First-principles data

crystal & system & theory & intrinsic atomic orbital charge on Ru [e] & intrinsic atomic orbital charge on the acetate ligand [e] & mean intrinsic atomic orbital charge per oxo ligand [e] & intrinsic atomic orbital charge on the hydroxide ligand [e] & intrinsic atomic orbital charge on the water ligand [e] & intrinsic atomic orbital charge on the most positive H [e] \\
\hline
neutral complex [RuO2(C2H3O2)(OH)(H2O)] in water & trigonal bipyramidal, triplet, ligand bound by 1 carboxyl O; ligand, in any protonation state: acetate & ωB97M-V/SMD//B3LYP-D4 with no outer waters & 1.78 & -0.51 & -0.53 & -0.41 & 0.21 & 0.452 \\